Calculated properties

HSE06 ΔSCF run on (001)-oriented monoclinic HfO₂ on amorphous SiO₂, O atom (bonded to 2 Hf at 1.91 to 1.95 Å with an angle of 141°; 5.1 Å from the defect's centre; 1.0 Å into the monoclinic HfO2 from the interface) at interstitial H (charge -1; 4.2 Å into the monoclinic HfO2 from the interface) in a stack (remark: atoms' shifts narrowly missed their lab check; one small model of the interface) finished: O 1s core-level shift relative to the same atom in the defect-free structure = -0.28 eV
r2SCAN ΔSCF on HSE06 geometries run on amorphous Al₂O₃ capped with amorphous HfO₂, O atom (bonded to 4 Hf at 2.11 to 2.59 Å; 4.5 Å from the defect's centre; 3.4 Å into the amorphous HfO2 from the other interface) at an O vacancy (charge +1; spin moment 1 μB; 4.1 Å into the amorphous HfO2 from the interface) in a stack (remark: atoms' shifts narrowly missed their lab check; one small model of the interface; the mean of any spin-split line; includes a wider rearrangement of the stack) finished: EB − ⟨EB⟩ for O 1s (average taken inside the amorphous HfO₂ without the defect) = -0.10 eV
LAK ΔSCF on r2SCAN geometries run on amorphous InGaZnO4 (cooled at 3 K/ps), O atom (neighbours In at 2.06 Å (which has 5 O), Zn at 2.07 Å (5 O), In at 2.19 Å (6 O), In at 2.55 Å (6 O)), defect-free, quenched sample 6 (remark: not checked against measurements; a learned potential made the glass) finished: oxygen 1s core-level binding energy minus its mean value in the film without defects = -0.68 eV
LAK ΔSCF on r2SCAN geometries run on amorphous ternary oxide containing gallium and zinc in a mole ratio of 2 to 1, O atom (neighbours Ga at 1.85 Å (which has 4 O), Zn at 1.87 Å (3 O), Zn at 1.96 Å (4 O); 2.86 Å from the defect) at an O vacancy holding one H (charge +1; as H on metal; the missing O was bonded to 2 Ga and 1 Zn; nearest metals Ga at 2.1 Å, Zn at 2.4 Å, Ga at 2.5 Å, Ga at 2.6 Å and Zn at 3.2 Å) (remark: not checked against measurements; a learned potential made the glass; without the cell's charged background, about 0.2 eV higher per unit of positive charge) finished: oxygen 1s core-level binding energy minus its mean value in the film without defects = 0.05 eV
r2SCAN ΔSCF run on m-zirconium dioxide, Nb on the Zr site next to an interstitial F atom, charge 0, atom: O with 1 Nb at 1.92 Å and 2 Zr at 2.16 to 2.24 Å, 1.9 Å from the defect (remark: such values missed their lab check) finished: ΔEB(O 1s) relative to the same site in the perfect lattice = 0.52 eV, O 1s XPS chemical shift vs. the mean of all oxygen sites in the defect-free crystal = 0.30 eV, O 1s initial-state CLS vs. the equivalent site in defect-free bulk = 0.68 eV, final-state contribution to the O 1s core-level shift relative to the same site in the perfect crystal = -0.16 eV
r2SCAN ΔSCF run on amorphous In-Ga-Zn-O (In:Ga:Zn = 10:1:1), O atom (neighbours In at 2.05 Å (which has 4 O), Zn at 2.08 Å (5 O), In at 2.20 Å (6 O), In at 2.26 Å (6 O); 1.77 Å from the defect) at an O vacancy (charge +2; the missing O was bonded to 4 In; nearest metals In at 2.0 Å, In at 2.2 Å, In at 2.3 Å, In at 2.3 Å and Ga at 3.4 Å) (remark: not checked against measurements; a learned potential made the glass; without the cell's charged background, about 0.2 eV higher per unit of positive charge) finished: oxygen 1s core-level binding energy minus its mean value in the film without defects = 0.22 eV
PBEsol ΔSCF on r2SCAN geometries run on amorphous HfO2 between TiN(001) electrodes, added O atom (bonded to 2 Hf at 1.95 to 2.03 Å and 1 Ti at 2.01 Å; 1.9 Å into the amorphous HfO2 from the electrode's outer plane) at interstitial O (1.9 Å into the amorphous HfO2 from the electrode's outer plane) in a stack (remark: atoms' shifts narrowly missed their lab check; one small model of the interface; the stack has a lower, rebuilt form; includes a wider rearrangement of the stack; atoms move off their sites; the shift's zero is unsure by a few tenths of an eV) finished: O 1s core-level shift (CLS) referenced to the average binding energy 3 to 5.5 Å from the metal in amorphous HfO₂ with the defect absent = -0.48 eV, O 1s ΔBE, initial-state part (ref. mean line 3–5.5 Å from the metal in defect-free a-HfO₂) = -0.31 eV, final-state contribution to the O 1s core-level shift relative to the average line 3 to 5.5 Å from the metal in defect-free amorphous HfO₂ = -0.17 eV
LAK ΔSCF on r2SCAN geometries run on amorphous In-Ga-Zn-O (In:Ga:Zn = 2:1:3), O atom (neighbours Zn at 1.92 Å (which has 4 O), Zn at 2.01 Å (5 O), In at 2.03 Å (6 O), In at 2.54 Å (5 O)), defect-free, quenched sample 4 (remark: not checked against measurements; a learned potential made the glass) finished: oxygen 1s core-level binding energy minus its mean value in the film without defects = -0.34 eV